First-principles data

polar orthorhombic (Pca21) ZrO2 with La on 6.25% of the cation sites and compensating vacancies on 1.56% of the O sites, with the dopants filling adjacent cation planes in turn, normal to the polar phase's b axis, σ = 0, Zr30La2O63 cell, uniform +P → tetragonal → −P switching; r2SCAN+rVV10 (remark: not checked against measurements); polarization switching barrier: 41.9 meV per formula unit; energy difference between the reversed and initial states at fixed dopant positions: 24.4 meV per formula unit; spontaneous polarization Ps (half the switched charge along c): 47.3 μC cm⁻²
polar orthorhombic (Pca21) ZrO2 with Y on 6.25% of the cation sites and F on 3.12% of the anion sites, stress-free, one quasi-random Zr30Y2O62F2 cell, uniform polarization reversal through the tetragonal structure; r2SCAN+rVV10 (remark: not checked against measurements); polarization switching barrier: 43.2 meV per formula unit; energy difference between the reversed and initial states at fixed dopant positions: 11.0 meV per formula unit; spontaneous polarization Ps (half the switched charge along c): 49.7 μC cm⁻²
wurtzite AlN with Lu on 8.33% of the cation sites, (0001) film at -2% biaxial strain, one quasi-random Al44Lu4N48 cell, lowest unconstrained path found for polarization reversal in 48 formula units; r2SCAN+rVV10 (remark: not checked against measurements); polarization switching barrier: 83.3 meV per formula unit
polar orthorhombic (Pca21) HfO2 with V on 3.12% of the cation sites and N on 1.56% of the anion sites, σ = 0, Hf31VO63N SQS (one configuration), lowest path found for P reversal of 32 f.u., no constraint on the path; r²SCAN (remark: not checked against measurements); polarization switching barrier: 66.1 meV per formula unit